{"compound": "LuOBiS2", "space_group": "P4/nmm", "method": "rev-vdW-DF2", "density [g/cm³]": 7.353, "mean distance to the nearest neighbour [Å]": 2.460, "lattice constant a [Å]": 3.868, "lattice constant c [Å]": 14.01, "mean distance from the Lu site to its 4 nearest neighbours [Å]": 2.218}